Computed values

When a surface Ir atom (bonded to 9 Ir, and to C and Co of the adsorbate; 0.2 Å above the adsorbate-free surface's top heavy atom) beside reacted Co(CO)3(NO) (split into C2CoNO3 (on Ir) and CO (on Ir)) on adsorbate-free Ir (111) facet (coverage 0.98 × 10¹⁴ cm⁻²) is calculated with PBEsol ΔSCF on r2SCAN+rVV10 geometries (remark: its lab check passed, but had no case like this; other products may be lower), the Ir 4f7/2 BE (vs. EF, one-point calibration to experiment) is 60.70 eV and the ΔBE(Ir 4f7/2) vs. the substrate peak is -0.11 eV.